Relaxed structures from a DFT study of a C dangling bond (backed by three Si, a C adatom over a second-layer C) near the interface of SiO2 on the polar faces of 4H-SiC (model 2)

They can include metastable forms and reference structures, such as a clean host or a free molecule. Learned potentials proposed many of the starting structures, and made any amorphous part.

A reaction's end (C91H9O62Si119, net moment 1 μB), relaxed in HSE06:
281
Lattice="11.0972 0 0 -0.4268 11.089 0 -0.5752 0.4311 25.8088" pbc="T T T"
C 1.581 0.634 0.697
C 9.674 1.33 0.675
C 3.68 2.883 0.721
C 8.811 4.273 0.749
C 5.812 5.084 0.714
C 2.785 5.816 0.737
C 7.068 10.186 0.68
C 4.114 10.994 0.697
C 6.678 2.077 0.786
C 0.695 3.576 0.823
C -0.193 6.522 0.79
C 7.95 7.266 0.788
C 4.956 8.009 0.774
C 1.955 8.751 0.793
C 10.094 9.487 0.793
Si 5.395 3.328 1.337
Si 3.675 9.242 1.33
Si 8.8 10.709 1.312
Si 6.248 0.363 1.363
Si 3.261 1.147 1.352
Si 0.276 1.838 1.359
Si 8.389 2.555 1.36
Si 2.396 4.089 1.395
Si 10.5 4.793 1.417
Si 7.54 5.538 1.359
Si 4.504 6.302 1.361
Si 1.519 7.038 1.398
Si 9.646 7.769 1.393
Si 6.657 8.475 1.384
Si 0.701 10.002 1.358
C 3.26 1.124 3.244
C 5.393 3.341 3.235
C 3.678 9.261 3.235
C 8.783 10.718 3.221
C 6.242 0.363 3.25
C 0.266 1.843 3.25
C 8.384 2.578 3.251
C 2.4 4.076 3.274
C 10.505 4.805 3.289
C 7.521 5.539 3.252
C 4.521 6.287 3.253
C 1.538 7.031 3.278
C 9.652 7.766 3.277
C 6.664 8.499 3.268
C 0.692 9.999 3.252
Si 1.55 0.624 3.88
Si 9.655 1.347 3.869
Si 6.67 2.097 3.864
Si 3.687 2.847 3.879
Si 0.692 3.571 3.892
Si 8.796 4.305 3.886
Si 5.809 5.059 3.874
Si 2.82 5.8 3.894
Si -0.167 6.537 3.9
Si 7.945 7.267 3.885
Si 4.951 8.017 3.871
Si 1.97 8.766 3.875
Si 10.079 9.498 3.868
Si 7.091 10.224 3.876
Si 4.106 10.974 3.873
C 1.548 0.626 5.766
C 9.659 1.357 5.754
C 6.663 2.104 5.75
C 3.681 2.841 5.767
C 0.694 3.576 5.775
C 8.797 4.312 5.767
C 5.807 5.056 5.759
C 2.821 5.796 5.774
C -0.161 6.535 5.777
C 7.946 7.267 5.765
C 4.95 8.013 5.755
C 1.971 8.759 5.761
C 10.084 9.498 5.755
C 7.094 10.234 5.757
C 4.102 10.976 5.758
Si 10.936 0.129 6.395
Si 7.949 0.877 6.376
Si 4.961 1.609 6.395
Si 1.974 2.347 6.405
Si 10.082 3.083 6.395
Si 7.089 3.828 6.393
Si 4.102 4.567 6.402
Si 1.116 5.303 6.41
Si 9.231 6.036 6.396
Si 6.234 6.779 6.385
Si 3.243 7.522 6.392
Si 0.264 8.263 6.395
Si 8.378 8.999 6.378
Si 5.381 9.739 6.378
Si 2.396 10.481 6.397
C 7.951 0.891 8.257
C 4.962 1.61 8.29
C 1.971 2.348 8.299
C 10.085 3.09 8.286
C 7.09 3.835 8.285
C 4.098 4.567 8.296
C 1.117 5.304 8.305
C 9.239 6.035 8.281
C 6.236 6.777 8.271
C 3.239 7.518 8.278
C 0.267 8.26 8.288
C 8.379 9 8.259
C 5.381 9.736 8.262
C 2.393 10.481 8.289
C -0.592 11.217 8.29
Si 7.098 10.251 8.844
Si 1.538 0.623 8.92
Si 9.655 1.372 8.905
Si 6.673 2.113 8.905
Si 3.679 2.841 8.921
Si 0.691 3.58 8.926
Si 8.801 4.315 8.913
Si 5.803 5.059 8.915
Si 2.82 5.801 8.931
Si -0.16 6.539 8.928
Si 7.956 7.267 8.869
Si 4.946 8.003 8.879
Si 1.973 8.754 8.915
Si 10.081 9.485 8.905
Si 4.106 10.966 8.899
C 7.953 7.264 10.731
C 4.949 7.991 10.748
C 7.105 10.266 10.693
C 1.532 0.624 10.812
C 9.659 1.377 10.792
C 6.679 2.118 10.793
C 3.677 2.838 10.809
C 0.689 3.586 10.817
C 8.799 4.318 10.802
C 5.796 5.052 10.807
C 2.815 5.805 10.83
C -0.16 6.545 10.829
C 1.982 8.757 10.804
C 10.083 9.477 10.793
C 4.11 10.959 10.781
Si 6.674 8.532 11.248
Si 6.254 0.385 11.366
Si 3.252 1.102 11.415
Si 5.385 3.322 11.449
Si 10.5 4.817 11.445
Si 7.508 5.558 11.399
Si 9.624 7.753 11.442
Si 3.706 9.221 11.424
Si 0.695 9.976 11.433
Si 8.805 10.732 11.368
Si 0.257 1.87 11.458
Si 8.385 2.596 11.46
Si 2.396 4.074 11.457
Si 4.523 6.282 11.459
Si 1.548 7.055 11.477
C 6.686 8.579 13.032
C 6.268 0.393 13.236
C 8.816 10.726 13.228
C 3.263 1.075 13.295
C 10.488 4.829 13.333
C 7.485 5.562 13.268
C 3.756 9.198 13.332
C 0.691 9.966 13.327
C 0.251 1.884 13.38
C 8.398 2.595 13.4
C 5.382 3.297 13.363
C 2.397 4.069 13.354
C 4.52 6.263 13.4
C 1.547 7.09 13.395
C 9.579 7.738 13.381
Si 7.102 10.222 13.785
Si 4.172 10.946 13.83
Si 1.536 0.619 13.908
Si 3.661 2.792 13.938
Si 8.771 4.376 13.939
Si 5.823 5.025 13.943
Si 7.748 7.333 13.891
Si 5.158 7.977 13.901
Si 10.051 9.47 13.86
Si 9.662 1.295 13.981
Si 6.684 2.062 13.951
Si 0.675 3.621 13.984
Si 2.785 5.804 14.012
Si -0.185 6.555 13.96
Si 2.042 8.837 14.017
C 6.446 7.662 15.274
H 7.077 10.142 15.26
H 1.503 0.62 15.375
O 9.931 9.453 15.488
O 4.291 10.87 15.457
O 9.705 0.927 15.608
O 6.748 1.891 15.576
O 3.578 2.664 15.561
O 0.682 3.884 15.626
O 8.615 4.564 15.576
O 6 4.941 15.579
O -0.049 6.425 15.594
O 2.242 9.226 15.65
O 2.502 5.757 15.657
Si 1.012 5.371 16.251
H 6.473 7.786 16.343
Si 7.318 4.801 16.524
Si 3.21 10.254 16.492
Si 9.567 10.652 16.48
Si 3.574 2.024 17.034
O 2.952 0.507 17.131
Si 6.595 2.102 17.168
O 7.1 3.578 17.529
O 7.503 6.032 17.533
O 8.336 10.201 17.453
O -0.268 10.84 17.467
O 5.068 1.921 17.605
O 4.072 9.518 17.636
O 0.842 5.479 17.849
O 2.777 3.061 17.987
O 7.477 1.181 18.116
O 5.802 7.692 18.504
Si 7.918 11.097 18.744
Si 0.153 0.372 18.948
O 0.748 1.824 18.887
Si 6.912 6.6 18.915
Si 4.508 8.579 18.854
O 3.29 7.57 19.09
Si 1.944 2.764 19.338
Si 0.569 5.403 19.447
O 9.716 0.484 19.451
O 8.118 7.406 19.59
O 6.354 5.465 19.95
O 10.136 5.747 19.877
O -0.504 8.333 19.934
O 7.068 10.405 19.916
O 1.131 3.996 19.964
O 0.641 10.629 19.993
O 4.771 9.364 20.247
O 3.797 5.268 20.311
O 1.425 6.442 20.332
Si 9.517 7.186 20.322
O 5.325 0.824 20.396
O 2.936 2.104 20.418
Si 3.001 6.665 20.378
Si 5.707 10.575 20.765
Si 5.224 4.844 20.938
Si 0.177 9.421 20.93
Si 4.351 1.863 21.142
O 5.209 3.241 21.127
O 3.482 7.411 21.721
O 1.384 8.869 21.827
O 9.184 7.423 21.897
O 10.118 9.878 21.973
O 5.363 5.442 22.442
O 6.033 10.614 22.356
O 3.978 1.214 22.582
Si 2.683 8.43 22.666
Si 9.337 8.753 22.818
O 3.521 9.734 23.105
O 7.993 9.382 23.408
Si 7.002 10.636 23.65
Si 3.083 11.192 23.648
O 8.154 0.988 23.785
Si 5.492 4.719 23.873
O 1.471 11.079 23.89
O 7.006 4.212 23.986
O 2.421 7.642 24.048
O -0.423 1.17 24.108
O 4.572 3.388 24.07
O 2.693 4.95 24.088
O 10.215 8.305 24.101
O 1.893 2.508 24.156
O 9.34 3.379 24.224
O 8.953 6.017 24.236
O 0.438 6.029 24.262
Si 1.086 1.177 24.649
Si 9.276 1.809 24.616
Si 3.063 3.485 24.686
Si 8.378 4.59 24.717
Si 1.98 6.24 24.71
Si 10.245 6.837 24.771
O 4.139 0.538 25.077
O 5.213 5.778 25.085
O 6.259 10.383 25.067
H 6.097 2.459 25.503
H 0.117 4.03 25.538
H 7.357 7.723 25.502
H 4.413 8.429 25.489
H 1.347 9.167 25.509
H 9.548 9.867 25.511
